Computed values

Q: What does r2SCAN + Landauer transport give for Si guest atoms at the symmetric (20$\bar{2}$1)[1$\bar{2}$10] tilt boundary of hcp Ru (sitting substitutionally on Ru positions, solute excess counted as 1.39 solute atoms per nm²) (remark: this method missed its lab check on pure metals' clean boundaries; may not be converged)?
A: The specific resistance added to the clean boundary's is 0.057 fΩ m², the specific resistance is 0.524 fΩ m², the mean electron reflection probability is 44.0 % and the Landauer conductance per area is 0.8407 ×10¹⁵ S/m².

Task: estimate the r2SCAN + Landauer transport result for B substituting for Si at the (131) twin boundary in C54 TiSi$_2$ (1.37 solute atoms per nm², axes named a < b < c) (remark: this method missed its lab check on pure metals' clean boundaries; may not be converged).
Answer: specific resistance added to the clean boundary's -0.070 fΩ m², specific resistance 1.87 fΩ m², mean electron reflection probability 53.9 % and Landauer conductance per area 0.2877 ×10¹⁵ S/m²

Task: estimate the r2SCAN + Landauer transport result for interstitial O at the Σ5 (310)[001] symmetric tilt grain boundary in CsCl-type RuAl (3.55 solute atoms per nm²) (remark: this method missed its lab check on pure metals' clean boundaries; may not be converged).
Answer: specific resistance added to the clean boundary's 0.58 fΩ m², specific resistance 2.96 fΩ m², mean electron reflection probability 79.5 % and Landauer conductance per area 0.2682 ×10¹⁵ S/m²

Task: estimate the r2SCAN + Landauer transport result for the Al impurity in a Σ7 [$\bar{1}$11](321) symmetric tilt boundary of BCC Mo (sitting substitutionally on Mo positions, solute excess counted as 1.08 solute atoms per nm²) (remark: this method missed its lab check on pure metals' clean boundaries; may not be converged).
Answer: specific resistance added to the clean boundary's 0.105 fΩ m², specific resistance 0.871 fΩ m², mean electron reflection probability 50.9 % and Landauer conductance per area 0.5847 ×10¹⁵ S/m²

Q: What does LAK + Landauer transport give for substitutional Si on the Mo site at the (112)[1$\bar{1}$0] symmetric tilt grain boundary of C11b MoSi$_2$ (number of solute atoms per unit GB area = 1.22 nm⁻²) (remark: the same calculation in r2SCAN missed its lab check on pure metals' clean boundaries; may not be converged; sensitive to the cell, as the crystal has few channels)?
A: The specific resistance added to the clean boundary's is 8.1 fΩ m², the specific resistance is 24.5 fΩ m², the mean electron reflection probability is 74.0 % and the Landauer conductance per area is 0.03024 ×10¹⁵ S/m².

Task: estimate the r2SCAN + Landauer transport result for manganese at a coherent Σ3 (111)[1$\bar{1}$0] twin boundary in face-centered cubic copper (sitting substitutionally on Cu positions, solute excess counted as 1.51 solute atoms per nm²) (remark: this method missed its lab check on pure metals' clean boundaries; the solute hardly binds there; the solute's site lies off the boundary plane; what a magnetic solute adds depends strongly on the functional; may not be converged).
Answer: specific resistance added to the clean boundary's 0.0462 fΩ m², specific resistance 0.0713 fΩ m², mean electron reflection probability 7.38 % and Landauer conductance per area 1.034 ×10¹⁵ S/m²

Task: estimate the r2SCAN + Landauer transport result for interstitial B at the Σ3 (112)[1-10] symmetric tilt grain boundary in CsCl-type NiAl (1.24 solute atoms per nm²) (remark: this method missed its lab check on pure metals' clean boundaries; may not be converged).
Answer: specific resistance added to the clean boundary's 0.101 fΩ m², specific resistance 0.392 fΩ m², mean electron reflection probability 29.1 % and Landauer conductance per area 0.7425 ×10¹⁵ S/m²

Task: estimate the PBEsol + Landauer transport result for F at the Σ9 (221)[1-10] symmetric tilt grain boundary in fcc Rh (substituting for Rh, 1.15 solute atoms per nm²) (remark: the same calculation in r2SCAN missed its lab check on pure metals' clean boundaries; may not be converged).
Answer: specific resistance added to the clean boundary's 0.029 fΩ m², specific resistance 0.436 fΩ m², mean electron reflection probability 49.5 % and Landauer conductance per area 1.135 ×10¹⁵ S/m²